First-principles data

Task: estimate the PBE result for ordered Hf<sub>0.5</sub>Zr<sub>0.5</sub>N (P4/mmm, #123) (at the lattice parameters of HfTiN<sub>2</sub>).
Answer: frequency of the lowest Γ-point optical mode (negative values denote imaginary frequencies) 190.2 cm⁻¹

Q: What does non-SCC DFTB (tight binding) give for 4H-SiC (P6<sub>3</sub>mc, #186) (under biaxial strain of +2.4% in the (0001) plane, other dimensions fixed)?
A: The frequency of the lowest Γ-point optical mode (negative values denote imaginary frequencies) is 187.8 cm⁻¹.